With BEEF-vdW on rev-vdW-DF2 geometries, we obtain for an ordered monolayer of the carboxylic acid C7HF5O2 (R-COOH → RCOO* + H*, R = pentafluorophenyl, H* on a surface anion) on unpassivated (110) face of rutile-structured TiO2 (remark: this kind of calculation missed its lab check; sensitive to the slab's thickness) a molecular areal density of lowest energy per molecule (candidates 2.09, 2.61 and 3.49) of 2.09 molecules/nm². With optB88-vdW on rev-vdW-DF2 geometries, we obtain for an ordered monolayer of the phosphonic acid C6H7O3P (R-PO(OH)2 → RPO3* + H2, R = phenyl) on clean Ta(110) (remark: this kind of calculation missed its lab check) a molecular areal density of lowest energy per molecule (candidates 3.72, 4.35 and 5.21) of 3.72 molecules/nm². With optB88-vdW on rev-vdW-DF2 geometries, we obtain for an ordered monolayer of the phosphonic acid C4H11O3P (R-PO(OH)2 → RPO3H* + H*, R = butyl, H* on a surface anion) on unpassivated (110) face of rutile-structured GeO2 (remark: this kind of calculation missed its lab check; sensitive to the slab's thickness; at one density or more, not every molecule is bonded to the surface; at one density or more, protons moved, so the layer isn't quite the equation's product; at one density or more, a proton has passed between the heads, so the equation gives their average form) a molecular areal density of lowest energy per molecule (candidates 2.8, 3.74 and 4.2) of 2.80 molecules/nm². With r2SCAN+rVV10 on rev-vdW-DF2 geometries, we obtain for an ordered monolayer of the sulfonic acid C18H38O3S (R-SO3H → RSO3* + ½ H2, R = octadecyl) on bare RuAl(110) (remark: this kind of calculation missed its lab check; r2SCAN+rVV10's magnetism here may be an artefact) a grafting density σ with the lower energy per molecule (tested at 3.19 and 3.99) of 3.99 molecules/nm². Calculations on an ordered monolayer of the alcohol C12H26O (R-OH → RO* + ½ H2, R = dodecyl) on clean Al(111) with BEEF-vdW on rev-vdW-DF2 geometries (remark: this kind of calculation missed its lab check) yield a molecular areal density of lowest energy per molecule (candidates 3.63, 4.15 and 4.84) of 4.15 molecules/nm². Calculations on an ordered monolayer of the silanetriol C11H24O3Si (O-H* + R-Si(OH)3 → O-Si(OH)2R* + H2O, R = undec-10-enyl) on hydroxylated (0001) surface of α-Al2O3 with a bridging OH coverage of 15.3 per nm² with r2SCAN+rVV10 on rev-vdW-DF2 geometries (remark: this kind of calculation missed its lab check; the silanes aren't cross-linked) yield a grafting density σ with the lower energy per molecule (tested at 3.41 and 5.11) of 3.41 molecules/nm². With BEEF-vdW on rev-vdW-DF2 geometries, we obtain for an ordered monolayer of the thiol C6H6S (R-SH → RS* + H*, R = phenyl, H* on a surface anion) on unpassivated (110) face of rutile-structured SnO2 (remark: this kind of calculation missed its lab check; sensitive to the slab's thickness) a molecular areal density of lowest energy per molecule (candidates 2.33, 3.11 and 4.66) of 2.33 molecules/nm². With r2SCAN+rVV10 on rev-vdW-DF2 geometries, we obtain for an ordered monolayer of the phosphonic acid C6H6F9O3P (R-PO(OH)2 → RPO3H* + ½ H2, R = 1H,1H,2H,2H-perfluorohexyl) on bare Pt(111) (remark: this kind of calculation missed its lab check) a molecular areal density of lowest energy per molecule (candidates 2.5, 3 and 3.75) of 3.00 molecules/nm². With r2SCAN+rVV10 on rev-vdW-DF2 geometries, we obtain for an ordered monolayer of the alcohol C4H10O (R-OH → RO* + H*, R = butyl, H* on a surface anion) on bare wurtzite ZnO(10-10) (remark: this kind of calculation missed its lab check; at one density or more, protons moved, so the layer isn't quite the equation's product) a molecular areal density of lowest energy per molecule (candidates 2.98, 3.98 and 4.47) of 3.98 molecules/nm². Calculations on an ordered monolayer of the alkene C20H40 (C-H* + R-CH=CH2 → C-CH2CH2R*, R = octadecyl) on H-terminated (111) face of diamond, one H on every top C atom with BEEF-vdW on rev-vdW-DF2 geometries (remark: this kind of calculation missed its lab check) yield a molecular areal density of lowest energy per molecule (candidates 3.65, 4.56 and 5.21) of 3.65 molecules/nm². Calculations on an ordered monolayer of the sulfonic acid C4H10O3S (R-SO3H → RSO3* + H*, R = butyl, H* on a surface anion) on pristine m-ZrO2(001) with BEEF-vdW on rev-vdW-DF2 geometries (remark: this kind of calculation missed its lab check; at one density or more, includes a rearrangement of the surface) yield a grafting density σ with the lower energy per molecule (tested at 2.48 and 3.73) of 2.48 molecules/nm². Calculations on an ordered monolayer of the thiol C8H18S (R-SH → RS* + H*, R = octyl, H* on a surface anion) on bare hexagonal La2O3(0001) with rev-vdW-DF2 (remark: this kind of calculation missed its lab check; at one density or more, includes a rearrangement of the surface) yield a molecular areal density of lowest energy per molecule (candidates 2.99, 3.74 and 4.99) of 3.74 molecules/nm². With r2SCAN+rVV10 on rev-vdW-DF2 geometries, we obtain for an ordered monolayer of the carboxylic acid C7H5F9O2 (R-COOH → RCOO* + ½ H2, R = 1H,1H,2H,2H-perfluorohexyl) on clean Co(0001) (remark: this kind of calculation missed its lab check) a molecular areal density of lowest energy per molecule (candidates 2.72, 3.17 and 3.81) of 3.81 molecules/nm². Calculations on an ordered monolayer of the thiol C6H6S (R-SH → RS* + H*, R = phenyl, H* on a surface anion) on β-Ga2O3, clean (010) surface with BEEF-vdW on rev-vdW-DF2 geometries (remark: this kind of calculation missed its lab check) yield a molecular areal density of lowest energy per molecule (candidates 1.46, 2.91 and 4.37) of 1.46 molecules/nm². With BEEF-vdW on rev-vdW-DF2 geometries, we obtain for an ordered monolayer of the carboxylic acid C7H5F9O2 (R-COOH → RCOO* + ½ H2, R = 1H,1H,2H,2H-perfluorohexyl) on clean Ag(111) (remark: this kind of calculation missed its lab check) a molecular areal density of lowest energy per molecule (candidates 2.32, 2.78 and 3.47) of 3.47 molecules/nm². Calculations on an ordered monolayer of the carboxylic acid C19H38O2 (R-COOH → RCOO* + H*, R = octadecyl, H* on a surface anion) on bare GaN(10-10) with optB88-vdW on rev-vdW-DF2 geometries (remark: this kind of calculation missed its lab check) yield a molecular areal density of lowest energy per molecule (candidates 2.43, 3.04 and 4.06) of 3.04 molecules/nm². Calculations on an ordered monolayer of the thiol C18H38S (R-SH → RS* + ½ H2, R = octadecyl) on bare Re(0001) with r2SCAN+rVV10 on rev-vdW-DF2 geometries (remark: this kind of calculation missed its lab check) yield a molecular areal density of lowest energy per molecule (candidates 3.81, 4.36 and 5.08) of 4.36 molecules/nm². With BEEF-vdW on rev-vdW-DF2 geometries, we obtain for an ordered monolayer of the alkene C6H12 (Si-H* + R-CH=CH2 → Si-CH2CH2R*, R = butyl) on H/Si(110) (1 ML, on-top sites) (remark: this kind of calculation missed its lab check) a grafting density σ with the lower energy per molecule (tested at 3.19 and 4.79) of 4.79 molecules/nm². Calculations on an ordered monolayer of the carboxylic acid C7H5F9O2 (R-COOH → RCOO* + ½ H2, R = 1H,1H,2H,2H-perfluorohexyl) on clean Ni(111) with optB88-vdW on rev-vdW-DF2 geometries (remark: this kind of calculation missed its lab check) yield a molecular areal density of lowest energy per molecule (candidates 2.4, 2.75 and 3.21) of 2.40 molecules/nm². Calculations on an ordered monolayer of the alcohol C18H38O (R-OH → RO* + ½ H2, R = octadecyl) on bare NiAl(110) surface with r2SCAN+rVV10 on rev-vdW-DF2 geometries (remark: this kind of calculation missed its lab check) yield a grafting density σ with the lower energy per molecule (tested at 3.46 and 4.33) of 4.33 molecules/nm². With BEEF-vdW on rev-vdW-DF2 geometries, we obtain for an ordered monolayer of the carboxylic acid C19H38O2 (R-COOH → RCOO* + ½ H2, R = octadecyl) on theta-TaN(0001) terminated by Ta (remark: this kind of calculation missed its lab check; at one density or more, a carboxylate has bent over, and binds through its carbon too; at one density or more, a packing with broken molecules is lower, so the layer may not last) a molecular areal density of lowest energy per molecule (candidates 3.84, 4.48 and 5.38) of 3.84 molecules/nm². Calculations on an ordered monolayer of the carboxylic acid C12H24O2 (R-COOH → RCOO* + ½ H2, R = undecyl) on bare Ir(111) with rev-vdW-DF2 (remark: this kind of calculation missed its lab check) yield a molecular areal density of lowest energy per molecule (candidates 3.93, 4.49 and 5.24) of 4.49 molecules/nm². Calculations on an ordered monolayer of the thiol C12H26S (R-SH → RS* + H*, R = dodecyl, H* on a surface anion) on bare tetragonal SrTiO3(001), SrO-ended with BEEF-vdW on rev-vdW-DF2 geometries (remark: this kind of calculation missed its lab check; at one density or more, protons moved, so the layer isn't quite the equation's product) yield a grafting density σ with the lower energy per molecule (tested at 3.3 and 4.95) of 3.30 molecules/nm². With BEEF-vdW on rev-vdW-DF2 geometries, we obtain for an ordered monolayer of the thiol C18H38S (R-SH → RS* + H*, R = octadecyl, H* on a surface anion) on bare MgO(100) surface (remark: this kind of calculation missed its lab check; at one density or more, protons moved, so the layer isn't quite the equation's product) a molecular areal density of lowest energy per molecule (candidates 3.25, 3.79 and 4.55) of 3.25 molecules/nm².